When CsCdAsBr₆ in P312, No. 149 is calculated with r2SCAN+rVV10, the formation enthalpy is -0.98 eV per atom.
We ran r2SCAN on ErMoB4 in Pbam (remark: 4f levels left out) and found that its energy above hull (E_hull) is 0.0 meV atom⁻¹ and its density ρ is 8.15 g/cm³.
We ran r2SCAN on NbPd₂Pt₄ in C2/m, No. 12 and found that its average volume per atom is 15.3 A^3/atom.
When TiSb2 in Pnma is calculated with r2SCAN, the 3d-projected local density of states at the Fermi level per eV per titanium atom is 0.45, the 5s-projected local density of states at the Fermi level per eV per antimony atom is 0.014 and the 5p-projected local density of states at the Fermi level per eV per antimony atom is 0.079.